Computed values

Mg<sub>4</sub>PdZn<sub>2</sub> (space group #166), (0001)-oriented surface, 7.2 Å thin film
functional: DFT-PBEsol
remark: doubtful
mean density of states in a window of roughly ±0.2 eV centred on E<sub>F</sub>: 0.373 states/eV per atom